Computed values

crystal	symmetry	system	theory	result
HfSnSe2Te2	Pm, no. 6	-1% biaxial strain in the (001) plane	r2SCAN+D3(BJ)	a 6.918 Å; unit-cell parameter b 3.790 Å; unit-cell parameter c 13.31 Å; crystal density 6.758 g cm⁻³; average nearest-neighbor distance ⟨d_NN⟩ 2.748 Å; shortest Se–X distance (X in the first shell) 2.584 Å
Pd5SnPb	P4/mmm, no. 123	-1% uniaxial strain along [001]	r2SCAN	a 4.067 Å; unit-cell parameter c 7.574 Å; crystal density 11.37 g cm⁻³; average nearest-neighbor distance ⟨d_NN⟩ 2.772 Å; shortest Pb–X distance (X in the first shell) 2.763 Å; d_max from Pb to its first coordination shell 2.763 Å